Task: estimate the r2SCAN result for Ti₅Ni₂Cd₂ (space group I4/mmm).
Answer: crystal density 6.63 g/cm³, energy of cohesion 4.07 eV/atom and electronic density of states at the Fermi level N(E_F) 0.625 per eV per atom

Task: estimate the r2SCAN result for VCo₂Zn (space group Fm3̄m).
Answer: crystal density 8.34 g/cm³, energy above the lowest-energy combination of other phases -49 meV atom⁻¹, energy of cohesion 4.05 eV/atom and electronic density of states at the Fermi level N(E_F) 0.35 per eV per atom

Task: estimate the r²SCAN+rVV10 result for Mg₆SbAsN₂ (space group Pmma).
Answer: crystal density 3.96 g/cm³, energy above the lowest-energy combination of other phases 5 meV atom⁻¹ and energy of cohesion 3.48 eV/atom

Q: What does r2SCAN give for CsNa₂P₁₁ (space group P2₁)?
A: The crystal density is 2.24 g/cm³ and the energy of cohesion is 3.21 eV/atom.

Q: What does r2SCAN give for Mg₃Ga₉As₁₁ (space group R3m)?
A: The crystal density is 4.79 g/cm³, the energy above the lowest-energy combination of other phases is 46 meV atom⁻¹ and the energy of cohesion is 3.19 eV/atom.

Q: What does r2SCAN give for Li2SrGeO4 (space group P3121)?
A: The crystal density is 4.14 g/cm³, the energy above the lowest-energy combination of other phases is -29 meV atom⁻¹ and the energy of cohesion is 4.96 eV/atom.

Q: What does r2SCAN give for IrO₃ (space group Pnna)?
A: The crystal density is 7.75 g/cm³, the energy above the lowest-energy combination of other phases is 154 meV atom⁻¹ and the energy of cohesion is 4.48 eV/atom.

Q: What does r2SCAN give for SiC (space group P6̄m2)?
A: The crystal density is 3.16 g/cm³, the energy above the lowest-energy combination of other phases is 143 meV atom⁻¹ and the energy of cohesion is 6.29 eV/atom.
Experimentally, SiC (4-layer polytype, P63mc) has a density of 3.2 g/cm³ (ceramic, sintered, mixed 4H/6H, powder with 1.69 wt% O). Experimentally, SiC (zincblende, F-43m) has a cohesive energy of 6.15 eV per atom.

Task: estimate the r²SCAN+rVV10 result for Th3ReC4 (space group Pmmm).
Answer: crystal density 11.45 g/cm³, energy above the lowest-energy combination of other phases 96 meV atom⁻¹, energy of cohesion 7.55 eV/atom and electronic density of states at the Fermi level N(E_F) 0.51 per eV per atom

Task: estimate the r2SCAN result for SrAl2ThO6 (space group I-42m).
Answer: crystal density 7.27 g/cm³ and energy of cohesion 6.72 eV/atom

Q: What does r2SCAN give for B2 RhAl (space group Pm3̄m)?
A: The crystal density is 8.17 g/cm³, the energy of cohesion is 5.68 eV/atom and the electronic density of states at the Fermi level N(E_F) is 0.217 per eV per atom.
In the lab, it shows a density of 8.1 g/cm³ (X-ray).

Task: estimate the r2SCAN result for BeB12H12 (space group P62).
Answer: crystal density 1.16 g/cm³ and energy of cohesion 4.43 eV/atom

Task: estimate the r2SCAN result for Tl2WO4 (space group P-3m1).
Answer: crystal density 7.79 g/cm³, energy above the lowest-energy combination of other phases 10 meV atom⁻¹ and energy of cohesion 5.11 eV/atom
As measured, Tl2WO4 (hexagonal) has a density of 7.854 g/cm³.

Q: What does r2SCAN give for Ni₂Cu₅Sn₄Sb₄ (space group P3̄m1)?
A: The crystal density is 8.09 g/cm³, the energy above the lowest-energy combination of other phases is 35 meV atom⁻¹, the energy of cohesion is 3.51 eV/atom and the electronic density of states at the Fermi level N(E_F) is 0.39 per eV per atom.

Task: estimate the r²SCAN+rVV10 result for Ca(OH)₂ (space group P3̄m1).
Answer: crystal density 2.34 g/cm³, energy above the lowest-energy combination of other phases -40 meV atom⁻¹ and energy of cohesion 4.57 eV/atom
When it is measured, the density is 2.241 g/cm³ (portlandite, from X-ray cell) and the cohesive energy is 2097.9 kJ/mol (298 K, standard enthalpy of atomisation).

Q: What does r²SCAN+U give for TaV₂O₆ (space group P4₂/mnm)?
A: The crystal density is 6.58 g/cm³ and the energy above the lowest-energy combination of other phases is 8 meV atom⁻¹.

Q: What does HSE06 give for La₇Cu₁₆InO₃₂ (space group P2)?
A: The crystal density is 6.58 g/cm³ and the energy above the lowest-energy combination of other phases is 26 meV atom⁻¹.

Task: estimate the r2SCAN result for Ni7Pt25 (space group R-3m).
Answer: crystal density 18.87 g/cm³, energy above the lowest-energy combination of other phases 5 meV atom⁻¹, energy of cohesion 5.54 eV/atom and electronic density of states at the Fermi level N(E_F) 0.82 per eV per atom

Task: estimate the r2SCAN result for Ni₆Ir₁₅Pt₄Ga₂ (space group C2/m).
Answer: crystal density 18.67 g/cm³, energy above the lowest-energy combination of other phases 73 meV atom⁻¹, energy of cohesion 6.12 eV/atom and electronic density of states at the Fermi level N(E_F) 0.91 per eV per atom

Q: What does r2SCAN give for cubic In₂O₃?
A: The crystal density is 7.04 g/cm³, the energy above the lowest-energy combination of other phases is -519 meV atom⁻¹ and the energy of cohesion is 4.51 eV/atom.
Experimentally, In2O3 (Ia-3) has a density of 7.18 g/cm³ (cubic, 298 K) and a cohesive energy of 4.49 eV per atom.

Task: estimate the r2SCAN result for Mg6Ni16P7 (space group Fm-3m).
Answer: crystal density 6.36 g/cm³, energy above the lowest-energy combination of other phases 22 meV atom⁻¹, energy of cohesion 4.27 eV/atom and electronic density of states at the Fermi level N(E_F) 0.39 per eV per atom

Task: estimate the r2SCAN result for Fe9Ni16Ag2Hg (space group P4/mmm).
Answer: crystal density 8.24 g/cm³, energy above the lowest-energy combination of other phases 433 meV atom⁻¹, energy of cohesion 4.05 eV/atom and electronic density of states at the Fermi level N(E_F) 0.75 per eV per atom

Task: estimate the r2SCAN result for Ba2CuTaNb2O10 (space group P4/mmm).
Answer: crystal density 5.64 g/cm³, energy above the lowest-energy combination of other phases 67 meV atom⁻¹ and energy of cohesion 6.45 eV/atom

Task: estimate the r²SCAN+rVV10 result for EuAg2NiC16N12 (space group Pm).
Answer: crystal density 2.84 g/cm³, energy above the lowest-energy combination of other phases 490 meV atom⁻¹ and energy of cohesion 5.72 eV/atom

Task: estimate the r²SCAN+rVV10 result for La2MnN3 (space group Immm).
Answer: crystal density 6.87 g/cm³ and energy of cohesion 5.73 eV/atom

Q: What does PBEsol give for LiTcP (space group P4/nmm)?
A: The crystal density is 4.96 g/cm³, the energy above the lowest-energy combination of other phases is 91 meV atom⁻¹ and the electronic density of states at the Fermi level N(E_F) is 0.52 per eV per atom.

Q: What does r2SCAN give for Al₈CO₄N₄ (space group P3)?
A: The crystal density is 3.05 g/cm³, the energy above the lowest-energy combination of other phases is 44 meV atom⁻¹ and the energy of cohesion is 6.00 eV/atom.

Task: estimate the r2SCAN result for CuV₂O₆ (space group Pbcn).
Answer: crystal density 3.71 g/cm³, energy above the lowest-energy combination of other phases 9 meV atom⁻¹ and energy of cohesion 5.48 eV/atom

Task: estimate the r²SCAN+rVV10 result for CaBiO₂Cl (space group P2₁/m).
Answer: crystal density 5.42 g/cm³, energy above the lowest-energy combination of other phases -55 meV atom⁻¹ and energy of cohesion 4.64 eV/atom

Task: estimate the r²SCAN+rVV10 result for K2NbSe2 (space group R3m).
Answer: crystal density 3.90 g/cm³, energy of cohesion 3.68 eV/atom and electronic density of states at the Fermi level N(E_F) 0.119 per eV per atom

Q: What does HSE06 give for Zn₂₃Cr₇TiSnN₃₂ (space group Cm)?
A: The crystal density is 5.57 g/cm³ and the energy above the lowest-energy combination of other phases is 186 meV atom⁻¹.

Q: What does r2SCAN give for ordered inverse spinel Mg₂TiO₄?
A: The crystal density is 3.55 g/cm³, the energy above the lowest-energy combination of other phases is 5 meV atom⁻¹ and the energy of cohesion is 5.94 eV/atom.
In experiments on Mg2TiO4 (P4122), the density is 3.52 g/cm³ (tetragonal).